DFT results

According to DFT-r2SCAN, amorphous Zr65Ta35 oxide (remark: a learned potential made the glass) has a static dielectric constant ε_0 of 22.474. According to DFT-r2SCAN, amorphous Sn0.74In0.26O1.87 (remark: a learned potential made the glass) has a static dielectric constant ε_0 of 16.010. At the DFT-r2SCAN level, amorphous Al0.78Mg0.22O1.39 (remark: a learned potential made the glass) shows a static dielectric constant ε_0 of 8.662. According to DFT-r2SCAN, amorphous Sn0.72In0.17Ga0.11O1.86 (remark: a learned potential made the glass) has a static dielectric constant ε_0 of 13.941. According to DFT-r2SCAN, amorphous La0.34Nb0.33Ti0.33O1.995 (remark: a learned potential made the glass) has a static dielectric constant ε_0 of 24.991. At the DFT-r2SCAN level, amorphous Si0.77B0.23O1.89 (remark: a learned potential made the glass) shows a static dielectric constant ε_0 of 3.698. According to DFT-r2SCAN, amorphous Si62Li21Al17 oxide (remark: a learned potential made the glass) has a static dielectric constant ε_0 of 5.239. At the DFT-r2SCAN level, amorphous yttrium hafnium zirconium oxynitride (Hf/(Y+Hf+Zr) = 0.26, Zr/(Y+Hf+Zr) = 0.07, N/(N+O) = 0.44) (remark: a learned potential made the glass) shows a static dielectric constant ε_0 of 21.847. According to DFT-r2SCAN, amorphous Sb40As14Se46 (remark: a learned potential made the glass) has a static dielectric constant ε_0 of 31.238. At the DFT-r2SCAN level, amorphous Ta0.63Zr0.26La0.11O2.26 (remark: a learned potential made the glass) shows a static dielectric constant ε_0 of 23.210. At the DFT-r2SCAN level, amorphous Si54Sr40Al6 oxide (remark: a learned potential made the glass) shows a static dielectric constant ε_0 of 8.603. At the DFT-r2SCAN level, amorphous Si-N-H (31 at.% N and 27 at.% H, balance Si, 2.491 g/cm3) (remark: a learned potential made the glass) shows a static dielectric constant ε_0 of 9.011.